Computed values

Task: estimate the HSE06 + transition-state theory with a kT/h prefactor result for an O vacancy in the near-interface region of SiO2 on polar-face 4H-SiC (3.1 Å into the amorphous SiO2 from interface 1, the Si face, (0001), of 4H-SiC against SiO2, total charge 0, reaction: Si-Si + NH3 → Si-NH2 + H-Si) (remark: one path at one site in one model; the bonds that change differ from those named; an end point may not be fully relaxed; the reactants have a lower arrangement; not checked against measurements).
Answer: log10 of the zero-point-corrected forward rate per second (at 125 °C) -0.4 and log10 of the zero-point-corrected forward rate per second (at 400 °C) 5.3

Q: What does HSE06 + transition-state theory with a kT/h prefactor give for an As• site back-bonded to two Ga and one As, near the interface of Al2O3 grown on As-terminated GaAs(001) (1.2 Å into the GaAs from interface 1, the upper As-terminated (001) face of GaAs against Al2O3, total charge 0, reaction: As-H → bare As + H on a nearby anion) (remark: one path at one site in one model; not checked against measurements)?
A: The log10 of the zero-point-corrected forward rate per second (at 125 °C) is -6.3, the log10 of the zero-point-corrected forward rate per second (at 400 °C) is 1.8, the log10 of the zero-point-corrected reverse rate per second (at 125 °C) is 0.9 and the log10 of the zero-point-corrected reverse rate per second (at 400 °C) is 6.0.

Task: estimate the HISS + transition-state theory with a kT/h prefactor result for oxygen vacancy near the SiO2/Si(110) interface (5.0 Å into the amorphous SiO2 from interface 1, total charge 0, reaction: Si-Si + a free H atom → Si• + H-Si, or a bridge of H) (remark: one path at one site in one model; not checked against measurements).
Answer: log10 of the zero-point-corrected forward rate per second (at 125 °C) -6.9, log10 of the zero-point-corrected forward rate per second (at 400 °C) 1.5, log10 of the zero-point-corrected reverse rate per second (at 125 °C) -24.6 and log10 of the zero-point-corrected reverse rate per second (at 400 °C) -9.0

Q: What does HISS + transition-state theory with a kT/h prefactor give for a Si dangling bond (backed by two Si and one Ge, a centre of the Pb family) near the interface of SiO2 on Si0.5Ge0.5(001) with the in-plane lattice parameter of the Si0.5Ge0.5 fixed to that of Si (0.9 Å into the Si0.5Ge0.5 from interface 1, total charge 0, reaction: Si-F + H2O → Si-OH + HF) (remark: one path at one site in one model; the reactants have a lower arrangement; not checked against measurements)?
A: The log10 of the zero-point-corrected forward rate per second (at 125 °C) is 2.1 and the log10 of the zero-point-corrected forward rate per second (at 400 °C) is 6.7.

Q: What does r2SCAN + transition-state theory with a kT/h prefactor give for threefold-coordinated Si with three N neighbours and one dangling bond, near the interface of SiO2 on Si3N4 (6.8 Å into the amorphous Si3N4 from interface 1, total charge 0, reaction: Si-H → bare Si + H on a nearby anion) (remark: one path at one site in one model; not checked against measurements)?
A: The log10 of the zero-point-corrected forward rate per second (at 125 °C) is -20.5, the log10 of the zero-point-corrected forward rate per second (at 400 °C) is -6.6, the log10 of the zero-point-corrected reverse rate per second (at 125 °C) is 5.6 and the log10 of the zero-point-corrected reverse rate per second (at 400 °C) is 8.8.

Task: estimate the HSE06 + transition-state theory with a kT/h prefactor result for Ge DB with Ge_2O backbonding near the Al2O3/Ge(001) interface (0.3 Å into the Ge from interface 2, the lower (001) face of Ge against Al2O3, total charge 0, reaction: Ge-H + H2O → Ge-OH + H2) (remark: one path at one site in one model; not checked against measurements).
Answer: log10 of the zero-point-corrected forward rate per second (at 125 °C) -7.4, log10 of the zero-point-corrected forward rate per second (at 400 °C) 1.1, log10 of the zero-point-corrected reverse rate per second (at 125 °C) 3.4 and log10 of the zero-point-corrected reverse rate per second (at 400 °C) 7.5

Task: estimate the RPBE + transition-state theory with a kT/h prefactor result for a Ge-centred dangling bond with Si₂Ge back-bonds near the SiO2/Si0.25Ge0.75(001) interface with Si0.25Ge0.75 at its own relaxed lattice constant (0.9 Å into the Si0.25Ge0.75 from interface 1, total charge 0, reaction: Ge• + HF → Ge-F + H) (remark: one path at one site in one model; the released atom ends up bonded, not free; an end point may not be fully relaxed; not checked against measurements).
Answer: log10 of the zero-point-corrected forward rate per second (at 125 °C) 1.2 and log10 of the zero-point-corrected forward rate per second (at 400 °C) 6.2

Q: What does RPBE + transition-state theory with a kT/h prefactor give for an O vacancy near the interface of amorphous Al2O3 on amorphous SiO2 (0.5 Å into the amorphous SiO2 from interface 1, total charge 0, reaction: the O vacancy + H2 → 2 H on its cations) (remark: one path at one site in one model; not checked against measurements)?
A: The log10 of the zero-point-corrected forward rate per second (at 125 °C) is -20.4, the log10 of the zero-point-corrected forward rate per second (at 400 °C) is -6.6, the log10 of the zero-point-corrected reverse rate per second (at 125 °C) is -17.9 and the log10 of the zero-point-corrected reverse rate per second (at 400 °C) is -5.1.

Q: What does HSE06+D3(BJ) + transition-state theory with a kT/h prefactor give for V_O near the interface of amorphous SiO2 deposited on monolayer MoS2 (2.5 Å into the amorphous SiO2 from interface 1, total charge 0, reaction: Si-Si + NH3 → Si-NH2 + H-Si) (remark: one path at one site in one model; not checked against measurements)?
A: The log10 of the zero-point-corrected forward rate per second (at 125 °C) is -4.5, the log10 of the zero-point-corrected forward rate per second (at 400 °C) is 2.8, the log10 of the zero-point-corrected reverse rate per second (at 125 °C) is -22.5 and the log10 of the zero-point-corrected reverse rate per second (at 400 °C) is -7.8.

Q: What does LC-ωPBE + transition-state theory with a kT/h prefactor give for a silicon dangling bond with O_2Ge back-bonds near the interface of a SiO2 layer on Ge(001) (1.1 Å into the amorphous SiO2 from interface 2, total charge 0, reaction: Si• + HCl → Si-Cl + H) (remark: one path at one site in one model; not checked against measurements)?
A: The log10 of the zero-point-corrected forward rate per second (at 125 °C) is 10.1 and the log10 of the zero-point-corrected forward rate per second (at 400 °C) is 11.5.

Q: What does r2SCAN + transition-state theory with a kT/h prefactor give for a Ge dangling bond (backed by two Ge and one O) near the interface of GeO2 on Ge(001) (0.9 Å into the Ge from interface 1, total charge 0, reaction: among the atoms of Ge-H + HCl, a step that breaks Ge-H and O-H and forms Ge-Cl and H-H) (remark: one path at one site in one model; a more direct path may be much lower; not checked against measurements)?
A: The log10 of the zero-point-corrected forward rate per second (at 125 °C) is -0.2 and the log10 of the zero-point-corrected forward rate per second (at 400 °C) is 5.4.

Task: estimate the LC-ωPBE + transition-state theory with a kT/h prefactor result for a Si dangling bond (backed by two Si and one O) near the interface of Al-doped HfO2/SiO2 on Si(001) (0.4 Å into the Si from interface 4, the lower (001) face of Si against SiO2, total charge 0, reaction: Si• + H2 → Si-H + H) (remark: one path at one site in one model; the released atom ends up bonded, not free; an end point may not be fully relaxed; the path dips below its start; the reactants have a lower arrangement; the same calculation in HSE06 missed its lab check).
Answer: log10 of the zero-point-corrected forward rate per second (at 125 °C) 5.6 and log10 of the zero-point-corrected forward rate per second (at 400 °C) 8.8

Q: What does HISS + transition-state theory with a kT/h prefactor give for an unbroken Si-N bond near the Si3N4-on-Si(001) interface (1.7 Å into the amorphous Si3N4 from interface 2, total charge 0, reaction: among the atoms of Si-N + H2, a step that breaks H-H and forms Si-H and N-H) (remark: one path at one site in one model; a more direct path may be much lower; not checked against measurements)?
A: The log10 of the zero-point-corrected forward rate per second (at 125 °C) is -20.2, the log10 of the zero-point-corrected forward rate per second (at 400 °C) is -6.4, the log10 of the zero-point-corrected reverse rate per second (at 125 °C) is -0.7 and the log10 of the zero-point-corrected reverse rate per second (at 400 °C) is 5.1.

Q: What does r2SCAN+rVV10 + transition-state theory with a kT/h prefactor give for a Ga dangling bond (backed by two As and one O) near the interface of Al2O3 on cation-terminated In0.5Ga0.5As(001) (0.5 Å into the In0.5Ga0.5As from interface 2, the lower cation-terminated (001) face of In0.5Ga0.5As against Al2O3, total charge 0, reaction: Ga• + H2S → Ga-SH + H) (remark: one path at one site in one model; the released atom ends up bonded, not free; not checked against measurements)?
A: The log10 of the zero-point-corrected forward rate per second (at 125 °C) is 3.6 and the log10 of the zero-point-corrected forward rate per second (at 400 °C) is 7.6.

Task: estimate the RPBE + transition-state theory with a kT/h prefactor result for a Si dangling bond (backed by three Si) near the interface of Al2O3 on Si(001) (0.5 Å into the Si from interface 2, the lower (001) face of Si against Al2O3, total charge 0, reaction: Si-H → bare Si + H on a nearby anion) (remark: one path at one site in one model; the same calculation in HSE06 missed its lab check).
Answer: log10 of the zero-point-corrected forward rate per second (at 125 °C) -6.7, log10 of the zero-point-corrected forward rate per second (at 400 °C) 1.5, log10 of the zero-point-corrected reverse rate per second (at 125 °C) 6.1 and log10 of the zero-point-corrected reverse rate per second (at 400 °C) 9.1

Task: estimate the HSE06 + transition-state theory with a kT/h prefactor result for a near-interface O dangling bond backed by a single Si, SiO2 on Si0.75Ge0.25(110) strained to Si (5.7 Å into the amorphous SiO2 from interface 1, total charge 0, reaction: O-H → bare O + H on a nearby anion) (remark: one path at one site in one model; not checked against measurements).
Answer: log10 of the zero-point-corrected forward rate per second (at 125 °C) -18.2 and log10 of the zero-point-corrected forward rate per second (at 400 °C) -5.3